DFT results

At the r2SCAN with a full core hole level, an O atom (neighbours In at 2.12 Å (which has 6 O), In at 2.15 Å (5 O), In at 2.20 Å (6 O), In at 2.27 Å (5 O)) in amorphous indium gallium zinc oxide with an atomic ratio of In:Ga:Zn = 10:1:1 (pristine structure from quench run 7, 1 eV line broadening, absolute energy scale set by the measured peak of ZnO) (remark: such values missed their lab check; a learned potential made the glass) shows an oxygen K-edge XAS onset (0.25 Mb cross-section threshold) of 531.86 eV, an O K-edge XAS centroid (528–548 eV) of 538.02 eV, a photon energy of the 1st of 2 absorption maxima at the oxygen K edge of 533.7 eV and an energy position of oxygen K-edge XANES peak 2 of 2 of 538.8 eV.

According to r2SCAN with a full core hole, an O atom (neighbours Ga at 1.88 Å (which has 5 O), Zn at 1.90 Å (4 O), In at 2.27 Å (5 O), Zn at 2.28 Å (5 O)) in amorphous indium gallium zinc oxide with an atomic ratio of In:Ga:Zn = 2:3:1 (pristine structure from quench run 1, 1 eV line broadening, absolute energy scale set by the measured peak of ZnO) (remark: such values missed their lab check; a learned potential made the glass) has an oxygen K-edge XAS onset (0.25 Mb cross-section threshold) of 531.81 eV, an O K-edge XAS centroid (528–548 eV) of 538.53 eV, a photon energy of the 1st of 3 absorption maxima at the oxygen K edge of 534.9 eV, an energy position of oxygen K-edge XANES peak 2 of 3 of 537.3 eV and an oxygen K-edge NEXAFS peak position (3rd peak out of 3) of 540.3 eV.

According to r2SCAN with a full core hole, an O atom (of a hydroxyl; neighbours In at 2.08 Å (which has 6 O), In at 2.29 Å (6 O), In at 2.51 Å (7 O); H at 0.982 Å; 0.98 Å from the defect) at interstitial H (charge +1; as a hydroxyl; nearest metals Zn at 2.5 Å, In at 2.5 Å, Ga at 2.7 Å, In at 2.7 Å and In at 2.9 Å) in amorphous indium gallium zinc oxide with an atomic ratio of In:Ga:Zn = 2:1:1 (broadening of 1 eV, energy axis shifted so the ZnO peak matches experiment) (remark: such values missed their lab check; a learned potential made the glass; includes a lasting rearrangement of the glass) has an oxygen K-edge XAS onset (0.25 Mb cross-section threshold) of 533.21 eV, an O K-edge XAS centroid (528–548 eV) of 539.40 eV, a photon energy of the 1st of 2 absorption maxima at the oxygen K edge of 534.8 eV and an energy position of oxygen K-edge XANES peak 2 of 2 of 537.8 eV.

According to r2SCAN with half a core hole, an O atom (neighbours Ga at 1.82 Å (which has 4 O), Ga at 1.86 Å (4 O), Zn at 1.98 Å (5 O); 3.28 Å from the defect) at an O vacancy (charge 0; the missing O was bonded to 2 In and 2 Zn; nearest metals In at 1.4 Å, Zn at 2.0 Å, Zn at 2.0 Å, Zn at 3.3 Å and Ga at 3.3 Å) in amorphous InGaZnO4 (cooled at 270 K/ps) (1 eV broadening, energy scale calibrated to ZnO's measured peak) (remark: such values missed their lab check; a learned potential made the glass; the structure isn't a minimum in HSE06; includes a lasting rearrangement of the glass) has an oxygen K-edge XAS onset (0.25 Mb cross-section threshold) of 533.28 eV, an O K-edge XAS centroid (528–548 eV) of 539.34 eV, a photon energy of the 1st of 3 absorption maxima at the oxygen K edge of 538.3 eV, an energy position of oxygen K-edge XANES peak 2 of 3 of 544.5 eV and an oxygen K-edge NEXAFS peak position (3rd peak out of 3) of 546.7 eV.

According to LAK with a full core hole on r2SCAN geometries, an O atom (neighbours Ga at 1.85 Å (which has 4 O), Zn at 1.90 Å (4 O), In at 2.17 Å (6 O)) in amorphous In-Ga-Zn oxide (In:Ga:Zn = 3:2:1) (defect-free, quenched sample 4, 1 eV broadening, energy scale calibrated to ZnO's measured peak) (remark: such values missed their lab check; a learned potential made the glass) has an oxygen K-edge XAS onset (0.25 Mb cross-section threshold) of 531.80 eV, an O K-edge XAS centroid (528–548 eV) of 538.58 eV, a photon energy of the 1st of 3 absorption maxima at the oxygen K edge of 533.2 eV, an energy position of oxygen K-edge XANES peak 2 of 3 of 535.5 eV and an oxygen K-edge NEXAFS peak position (3rd peak out of 3) of 537.4 eV.

According to r2SCAN with half a core hole, an O atom (of a hydroxyl; neighbours Ga at 1.84 Å (which has 4 O), Zn at 1.89 Å (4 O); H at 0.987 Å; 0.99 Å from the defect) at interstitial H (charge +1; as a hydroxyl; nearest metals Zn at 2.4 Å, Ga at 2.5 Å, Ga at 2.8 Å, Ga at 2.8 Å and Ga at 2.9 Å) in amorphous Ga-Zn-O with Ga:Zn = 2:1 (broadening of 1 eV, energy axis shifted so the ZnO peak matches experiment) (remark: such values missed their lab check; a learned potential made the glass; includes a lasting rearrangement of the glass) has an oxygen K-edge XAS onset (0.25 Mb cross-section threshold) of 534.46 eV, an O K-edge XAS centroid (528–548 eV) of 540.82 eV and a photon energy hν of the single maximum in the O K-edge photoabsorption cross-section of 540.6 eV.

According to r2SCAN with a full core hole, an O atom (neighbours Ga at 1.78 Å (which has 3 O), Zn at 1.94 Å (4 O), Zn at 2.05 Å (4 O); 2.56 Å from the defect) at an O vacancy (charge +2; the missing O was bonded to 1 Ga and 2 Zn; nearest metals Zn at 2.1 Å, Zn at 2.1 Å, Ga at 2.5 Å, Zn at 2.9 Å and Zn at 3.3 Å) in amorphous Ga-Zn-O with Ga:Zn = 1:2 (broadening of 1 eV, energy axis shifted so the ZnO peak matches experiment) (remark: such values missed their lab check; a learned potential made the glass; includes a lasting rearrangement of the glass) has an oxygen K-edge XAS onset (0.25 Mb cross-section threshold) of 531.50 eV, an O K-edge XAS centroid (528–548 eV) of 538.49 eV, a photon energy of the 1st of 4 absorption maxima at the oxygen K edge of 533.1 eV, an energy position of oxygen K-edge XANES peak 2 of 4 of 535.1 eV, an oxygen K-edge NEXAFS peak position (3rd peak out of 4) of 540.2 eV and a photon energy of the 4th of 4 absorption maxima at the oxygen K edge of 544.5 eV.

According to r2SCAN with a full core hole, an O atom (neighbours Ga at 1.84 Å (which has 4 O), Ga at 1.88 Å (3 O), In at 2.17 Å (6 O); 2.49 Å from the defect) at an O vacancy (charge 0; the missing O was bonded to 1 In and 2 Ga; nearest metals Ga at 1.5 Å, In at 1.6 Å, Ga at 2.6 Å, Ga at 3.3 Å and In at 3.4 Å) in amorphous In-Ga-O with In:Ga = 1:1 (broadening of 1 eV, energy axis shifted so the ZnO peak matches experiment) (remark: such values missed their lab check; a learned potential made the glass) has an oxygen K-edge XAS onset (0.25 Mb cross-section threshold) of 532.16 eV, an O K-edge XAS centroid (528–548 eV) of 538.79 eV, a photon energy of the 1st of 2 absorption maxima at the oxygen K edge of 534.2 eV and an energy position of oxygen K-edge XANES peak 2 of 2 of 539.2 eV.

At the LAK with a full core hole on r2SCAN geometries level, an O atom (neighbours Zn at 1.94 Å (which has 3 O), Zn at 2.01 Å (4 O), Zn at 2.02 Å (4 O), Zn at 2.15 Å (4 O); 1.52 Å from the defect) at an O vacancy (charge +2; the missing O was bonded to 4 Zn; nearest metals Zn at 1.8 Å, Zn at 1.9 Å, Zn at 2.0 Å, Zn at 2.1 Å and Zn at 3.0 Å) in amorphous In-Zn-O with In:Zn = 1:3 (broadening of 1 eV, energy axis shifted so the ZnO peak matches experiment) (remark: such values missed their lab check; a learned potential made the glass) shows an oxygen K-edge XAS onset (0.25 Mb cross-section threshold) of 531.64 eV, an O K-edge XAS centroid (528–548 eV) of 538.36 eV, a photon energy of the 1st of 3 absorption maxima at the oxygen K edge of 533.3 eV, an energy position of oxygen K-edge XANES peak 2 of 3 of 536.1 eV and an oxygen K-edge NEXAFS peak position (3rd peak out of 3) of 543.2 eV.

According to r2SCAN with a full core hole, an O atom (neighbours Zn at 1.95 Å (which has 4 O), In at 2.07 Å (5 O), In at 2.13 Å (5 O); 3.56 Å from the defect) at an O vacancy (charge 0; the missing O was bonded to 1 In and 3 Zn; nearest metals In at 1.5 Å, Zn at 1.9 Å, Zn at 2.2 Å, Zn at 2.9 Å and Zn at 3.3 Å) in amorphous In-Zn oxide (In:Zn = 1:1) (1 eV broadening, energy scale calibrated to ZnO's measured peak) (remark: such values missed their lab check; a learned potential made the glass) has an oxygen K-edge XAS onset (0.25 Mb cross-section threshold) of 531.04 eV, an O K-edge XAS centroid (528–548 eV) of 538.49 eV, a photon energy of the 1st of 3 absorption maxima at the oxygen K edge of 533.2 eV, an energy position of oxygen K-edge XANES peak 2 of 3 of 536.7 eV and an oxygen K-edge NEXAFS peak position (3rd peak out of 3) of 545.3 eV.

At the r2SCAN with a full core hole level, an O atom (neighbours In at 2.07 Å (which has 5 O), In at 2.08 Å (5 O), In at 2.24 Å (6 O)) in amorphous In-Ga-O with In:Ga = 2:1 (pristine structure from quench run 5, 1 eV line broadening, absolute energy scale set by the measured peak of ZnO) (remark: such values missed their lab check; a learned potential made the glass) shows an oxygen K-edge XAS onset (0.25 Mb cross-section threshold) of 530.69 eV, an O K-edge XAS centroid (528–548 eV) of 538.25 eV, a photon energy of the 1st of 3 absorption maxima at the oxygen K edge of 532.7 eV, an energy position of oxygen K-edge XANES peak 2 of 3 of 537.1 eV and an oxygen K-edge NEXAFS peak position (3rd peak out of 3) of 539.8 eV.

According to r2SCAN with half a core hole, the mean spectrum of 8 random O atoms in amorphous In-Ga-O with In:Ga = 1:5 (pristine structure from quench run 7, 1 eV line broadening, absolute energy scale set by the measured peak of ZnO) (remark: such values missed their lab check; a learned potential made the glass) has an oxygen K-edge XAS onset (0.25 Mb cross-section threshold) of 532.29 eV, an O K-edge XAS centroid (528–548 eV) of 539.34 eV, a photon energy of the 1st of 2 absorption maxima at the oxygen K edge of 535.0 eV and an energy position of oxygen K-edge XANES peak 2 of 2 of 539.0 eV.

According to r2SCAN with a full core hole, an O atom (of a hydroxyl; neighbours Ga at 1.88 Å (which has 4 O), Ga at 1.96 Å (6 O); H at 0.978 Å; 0.98 Å from the defect) at interstitial H (charge +1; as a hydroxyl; nearest metals Ga at 2.4 Å, Ga at 2.5 Å, Ga at 2.5 Å, Ga at 2.6 Å and Ga at 3.0 Å) in amorphous Ga2O3 (a-Ga2O3) (broadening of 1 eV, energy axis shifted so the ZnO peak matches experiment) (remark: such values missed their lab check; a learned potential made the glass) has an oxygen K-edge XAS onset (0.25 Mb cross-section threshold) of 534.39 eV, an O K-edge XAS centroid (528–548 eV) of 539.84 eV, a photon energy of the 1st of 2 absorption maxima at the oxygen K edge of 536.6 eV and an energy position of oxygen K-edge XANES peak 2 of 2 of 540.7 eV.

According to LAK with a full core hole on r2SCAN geometries, an O atom (of a hydroxyl; neighbours Ga at 1.91 Å (which has 4 O), Ga at 1.93 Å (5 O); H at 0.983 Å; 0.98 Å from the defect) at interstitial H (charge +1; as a hydroxyl; nearest metals Ga at 2.4 Å, Ga at 2.4 Å, Ga at 2.8 Å, Zn at 2.9 Å and Ga at 3.0 Å) in amorphous indium gallium zinc oxide with an atomic ratio of In:Ga:Zn = 1:4:1 (broadening of 1 eV, energy axis shifted so the ZnO peak matches experiment) (remark: such values missed their lab check; a learned potential made the glass) has an oxygen K-edge XAS onset (0.25 Mb cross-section threshold) of 534.49 eV, an O K-edge XAS centroid (528–548 eV) of 539.64 eV and a photon energy hν of the single maximum in the O K-edge photoabsorption cross-section of 537.5 eV.

At the LAK with a full core hole on r2SCAN geometries level, an O atom (neighbours Ga at 1.87 Å (which has 4 O), Zn at 2.19 Å (4 O), In at 2.31 Å (5 O), In at 2.35 Å (5 O); 2.79 Å from the defect) at an O vacancy (charge +2; the missing O was bonded to 3 In and 1 Zn; nearest metals In at 2.4 Å, In at 2.4 Å, In at 2.4 Å, Zn at 2.9 Å and In at 3.2 Å) in amorphous indium gallium zinc oxide with an atomic ratio of In:Ga:Zn = 3:1:2 (broadening of 1 eV, energy axis shifted so the ZnO peak matches experiment) (remark: such values missed their lab check; a learned potential made the glass) shows an oxygen K-edge XAS onset (0.25 Mb cross-section threshold) of 531.37 eV, an O K-edge XAS centroid (528–548 eV) of 538.42 eV, a photon energy of the 1st of 3 absorption maxima at the oxygen K edge of 533.5 eV, an energy position of oxygen K-edge XANES peak 2 of 3 of 540.4 eV and an oxygen K-edge NEXAFS peak position (3rd peak out of 3) of 545.9 eV.

According to r2SCAN with half a core hole, an O atom (neighbours Ga at 1.85 Å (which has 4 O), Ga at 1.93 Å (5 O), Ga at 1.93 Å (5 O); 3.09 Å from the defect) at an O vacancy (charge 0; the missing O was bonded to 3 Ga; nearest metals Ga at 1.6 Å, Ga at 1.7 Å, Ga at 2.3 Å, Ga at 2.9 Å and Ga at 3.1 Å) in amorphous In-Ga-O with In:Ga = 1:2 (broadening of 1 eV, energy axis shifted so the ZnO peak matches experiment) (remark: such values missed their lab check; a learned potential made the glass) has an oxygen K-edge XAS onset (0.25 Mb cross-section threshold) of 532.32 eV, an O K-edge XAS centroid (528–548 eV) of 539.50 eV, a photon energy of the 1st of 4 absorption maxima at the oxygen K edge of 534.9 eV, an energy position of oxygen K-edge XANES peak 2 of 4 of 537.3 eV, an oxygen K-edge NEXAFS peak position (3rd peak out of 4) of 541.5 eV and a photon energy of the 4th of 4 absorption maxima at the oxygen K edge of 545.5 eV.